Calculated properties

Task: estimate the DFT-r2SCAN result for HfTiNb [C2/m, #12].
Answer: reflectance at 450 nm 51 %, reflectance at 550 nm 53 %, reflectance at 633 nm 58 % and reflectance at 650 nm 59 %

Q: What does r²SCAN+U give for Mn<sub>5</sub>In<sub>3</sub>O<sub>12</sub> [P1, #1]?
A: The Mn–O nearest-neighbor distance is 1.92 angstrom and the In–O nearest-neighbor distance is 2.12 angstrom.